{"formula": "tetragonal MgNbSb", "sg": "P4/nmm", "xc": "HSE06", "formation energy from the elements [eV per atom]": -0.4}
{"formula": "hexagonal Zr6CoSe2", "sg": "P-62m", "xc": "r2SCAN", "ρph(300 K) in the ab plane [μΩ cm]": 126.3, "c-axis resistivity due to electron-phonon scattering at 300 K [μΩ cm]": 19.21, "e-ph coupling constant": 0.356, "electron mean free path λ (300 K) [nm]": 4.714}
{"formula": "cubic MgLu3O", "sg": "Pm-3m", "case": "biaxially strained by +3% in the (111) plane", "xc": "HISS", "density of states within about 0.2 eV of the Fermi energy [states/eV per atom]": 0.503, "energy difference ΔE with respect to the unstrained lattice [meV per atom]": 19.03, "mean biaxial stress (tension positive) [GPa]": 4.683}
{"formula": "cubic ordered Mg0.25Zn0.75Te", "sg": "P-43m", "xc": "r2SCAN+D4", "lowest optical phonon frequency at Γ (imaginary shown as negative) [cm^-1]": 54.84, "ε∞ (isotropic average)": 7.021, "directionally averaged long-wavelength refractive index": 2.650, "optical birefringence (extraordinary minus ordinary)": 0.000}